Calculations on solute Li atoms in Mo3Si (Pm-3n, no. 223) (rich limits from the elemental reference phases or the onset of spontaneous vacancy formation, neglecting secondary compound phases) with r2SCAN (remark: this method missed its lab check) yield a Q (V_Mo mechanism, equilibrium, Mo-rich, from the most stable site) of 4.92 eV and an activation energy for Mo-vacancy-mediated diffusion at equilibrium under Si-rich conditions, referenced to the most stable site of 4.06 eV. With r2SCAN, we obtain for solute W atoms in MoP (P-6m2, no. 187) (rich limits from the elemental reference phases or the onset of spontaneous vacancy formation, neglecting secondary compound phases) (remark: this method missed its lab check; this route is in doubt) a Q (V_Mo mechanism, equilibrium, Mo-rich, from the most stable site) of 6.62 eV and an activation energy for Mo-vacancy-mediated diffusion at equilibrium under P-rich conditions, referenced to the most stable site of 5.21 eV.